MnNi5Cu2 (I4/mmm) was studied in MACE-MPA-0 (machine-learned potential) (remark: without LO-TO splitting), where its highest phonon wavenumber at q = 0 (without LO–TO splitting) equals 251 1/cm. Cu2Ga2Sn (P-3m1) was studied in HSE06 (remark: without LO-TO splitting), where its highest phonon wavenumber at q = 0 (without LO–TO splitting) equals 165 1/cm. Cs3FeO4 (I4/mmm) was studied in PET-OMat-S (machine-learned potential) (remark: without LO-TO splitting), where its highest phonon wavenumber at q = 0 (without LO–TO splitting) equals 632 1/cm. Li3Y3AgCuZn (P-6) was studied in PET-OMat-S (machine-learned potential) (remark: without LO-TO splitting), where its highest phonon wavenumber at q = 0 (without LO–TO splitting) equals 349 1/cm. Within PET-OMAD-S (machine-learned potential), Ba3Sr3Zn2CdGa3 (Imm2) (remark: without LO-TO splitting) is found to have a highest phonon wavenumber at q = 0 (without LO–TO splitting) of 114 1/cm. FeMg2Al3Ga3 (P-62m) was studied in MACE-MPA-0 (machine-learned potential) (remark: without LO-TO splitting), where its highest phonon wavenumber at q = 0 (without LO–TO splitting) equals 283 1/cm. TeF6 (Im-3m) (at a pressure of 6 GPa) was studied in MACE-MPA-0+D3(BJ) (machine-learned potential) (remark: without LO-TO splitting), where its highest phonon wavenumber at q = 0 (without LO–TO splitting) equals 699 1/cm. Nb3Cr2Mo3 (Immm) was studied in MACE-MPA-0 (machine-learned potential) (remark: without LO-TO splitting), where its highest phonon wavenumber at q = 0 (without LO–TO splitting) equals 275 1/cm. Within GFN1-xTB (tight binding), Ge3PbC4 (Pm) (remark: without LO-TO splitting) is found to have a highest phonon wavenumber at q = 0 (without LO–TO splitting) of 1148 1/cm. CaZrO3 (R-3c) was studied in MACE-MPA-0 (machine-learned potential) (remark: without LO-TO splitting), where its highest phonon wavenumber at q = 0 (without LO–TO splitting) equals 741 1/cm. Cr4NbGa3 (I4/mmm) was studied in PET-OMat-S (machine-learned potential) (remark: without LO-TO splitting), where its highest phonon wavenumber at q = 0 (without LO–TO splitting) equals 262 1/cm. Within EAM (force field), Fe3Pt2Pd3 (P-4m2) (remark: without LO-TO splitting) is found to have a highest phonon wavenumber at q = 0 (without LO–TO splitting) of 234 1/cm. ZnSnBr6 (R-3) was studied in PBEsol (remark: without LO-TO splitting), where its highest phonon wavenumber at q = 0 (without LO–TO splitting) equals 194 1/cm. BaVMnP2 (I-4m2) was studied in r²SCAN (remark: doubtful: the cells may be in different spin or electronic states, so their differences needn't come from the stated change; without LO-TO splitting), where its highest phonon wavenumber at q = 0 (without LO–TO splitting) equals 377 1/cm. ordered CaSb1.5As0.5P (P1) was studied in PET-OMat-S (machine-learned potential) (remark: without LO-TO splitting), where its highest phonon wavenumber at q = 0 (without LO–TO splitting) equals 408 1/cm. C2H8FN4O4P (Cc) (at 4.5 GPa) was studied in r²SCAN+D3(BJ) (remark: without LO-TO splitting), where its highest phonon wavenumber at q = 0 (without LO–TO splitting) equals 3666 1/cm.